Simulation summary

## GaIn₄P₄As (space group Imm2)
r²SCAN results
volume: 25.1 Å³ per atom

## ZrGaAl (space group Pmma)
PET-MAD-S 1.6 (machine-learned potential) results
remark: doubtful: it relaxed to a cell whose proportions differ from the given one's by over 8%
volume: 17.8 Å³ per atom

## Bi₂O₂Te (space group I4/mmm), ε_biax = +0.8% in the (001) plane
PBEsol results
volume: 20.0 Å³ per atom

## Ga₂Cd₆N (space group Fm3̄m)
r²SCAN results
volume: 19.8 Å³ per atom